According to rev-vdW-DF2, *SiH2N(CH3)2 → *SiHN(CH3)2 + *H on t-MoSi2(112) (tetragonal phase, Si-terminated) has a Si-H distance in the transition state (breaking bond) of 1.75 Å, a magnitude of the transition state's imaginary frequency (rigid slab) of 537 cm-1, a net Bader charge on the adsorbate in the transition state of -0.40 e and a zero-point correction to the forward barrier of -0.10 eV.
At the rev-vdW-DF2 level, SiHCl3* → SiCl3* + H* on Mo(111) (remark: it probably has a faster way to split; the saddle is mainly another motion than the bond's breaking; further bonds break past the saddle) shows a Si-H distance in the transition state (breaking bond) of 1.52 Å, a magnitude of the transition state's imaginary frequency (rigid slab) of 91 cm-1, a net Bader charge on the adsorbate in the transition state of -0.23 e and a zero-point correction to the forward barrier of -0.03 eV.
At the rev-vdW-DF2 level, the reaction SiH2N(CH3)2* → SiHN(CH3)2* + H* on Si-terminated TiSi(210) (axes b < c < a) shows a Si-H distance in the transition state (breaking bond) of 1.80 Å, a magnitude of the transition state's imaginary frequency (rigid slab) of 349 cm-1, a net Bader charge on the adsorbate in the transition state of -0.54 e and a zero-point correction to the forward barrier of -0.08 eV.
According to rev-vdW-DF2, Si2H6* → SiH3SiH2* + H* on Ru(0001) precovered with 11.8 O/nm² (surface cell area 1.02 nm²) has a Si-H distance in the transition state (breaking bond) of 1.86 Å, a magnitude of the transition state's imaginary frequency (rigid slab) of 200 cm-1, a net Bader charge on the adsorbate in the transition state of 0.19 e and a zero-point correction to the forward barrier of -0.05 eV.
According to rev-vdW-DF2, SiHCl* → SiCl* + H* on Rh(211) has a Si-H distance in the transition state (breaking bond) of 2.02 Å, a magnitude of the transition state's imaginary frequency (rigid slab) of 520 cm-1, a net Bader charge on the adsorbate in the transition state of 0.47 e and a zero-point correction to the forward barrier of 0.01 eV.
At the rev-vdW-DF2 level, the reaction SiHOC(CH3)(CHC(CH3)(O))* → SiOC(CH3)(CHC(CH3)(O))* + H* on Cu(111) shows a Si-H distance in the transition state (breaking bond) of 2.02 Å, a magnitude of the transition state's imaginary frequency (rigid slab) of 598 cm-1, a net Bader charge on the adsorbate in the transition state of -0.07 e and a zero-point correction to the forward barrier of -0.10 eV.
According to rev-vdW-DF2, surface decomposition of SiH3I* to SiH2I* + H* on the Si termination of Mo3Si(110) (remark: it probably has a faster way to split) has a Si-H distance in the transition state (breaking bond) of 2.28 Å, a magnitude of the transition state's imaginary frequency (rigid slab) of 493 cm-1, a net Bader charge on the adsorbate in the transition state of -0.54 e and a zero-point correction to the forward barrier of -0.06 eV.
According to rev-vdW-DF2, the dissociation of adsorbed SiHN(CH3)2 into adsorbed SiN(CH3)2 and adsorbed H on the Ru/Si-terminated (110) surface of CsCl-type RuSi has a Si-H distance in the transition state (breaking bond) of 3.39 Å, a magnitude of the transition state's imaginary frequency (rigid slab) of 486 cm-1, a net Bader charge on the adsorbate in the transition state of 0.45 e and a zero-point correction to the forward barrier of -0.10 eV.
According to rev-vdW-DF2, the surface reaction SiH4_ads + Cl_ads → SiH3_ads + HCl_ads on Si-terminated C54-TiSi2(111) has a Si-H distance in the transition state (breaking bond) of 1.95 Å, a H-Cl distance in the transition state (forming bond) of 1.56 Å, a magnitude of the transition state's imaginary frequency (rigid slab) of 778 cm-1, a net Bader charge on the adsorbate in the transition state of -0.54 e and a zero-point correction to the forward barrier of -0.11 eV.
According to rev-vdW-DF2, SiHF2_ad → SiF2_ad + H_ad on δ-Ni2Si (100) (Ni-terminated, axes b < a < c) has a Si-H distance in the transition state (breaking bond) of 2.73 Å, a magnitude of the transition state's imaginary frequency (rigid slab) of 325 cm-1, a net Bader charge on the adsorbate in the transition state of 0.04 e and a zero-point correction to the forward barrier of -0.07 eV.
According to rev-vdW-DF2, Si3H8* → SiH3SiHSiH3* + H* on the Ni/Si-terminated NiSi(010) surface (lattice parameters b < a < c) (remark: further bonds break past the saddle) has a Si-H distance in the transition state (breaking bond) of 2.22 Å, a magnitude of the transition state's imaginary frequency (rigid slab) of 512 cm-1, a net Bader charge on the adsorbate in the transition state of 0.14 e and a zero-point correction to the forward barrier of -0.07 eV.